First-principles data

With MACE-MPA-0 (machine-learned potential), we obtain for InAlSb2 (space group Pmmn) a formation energy of 0.05 eV atom⁻¹.

Calculations on ordered CdS0.6Se0.2Te0.2 (space group R3m) with MS-PBEl yield a calculated E_g^dir of 0.224 eV.

With N12, we obtain for the magnesium cadmium mercury selenide MgCd3Hg2Se6 (space group P3m1) (remark: without LO-TO splitting) a highest Γ-point phonon frequency of 294 1/cm.

Calculations on ordered Ba1.25Sr0.75Au (space group Cm) with r2SCAN meta-GGA yield an average distance from Ba to its 3 nearest neighbors of 3.236 Å and an average distance from Sr to its 3 nearest neighbors of 3.168 Å.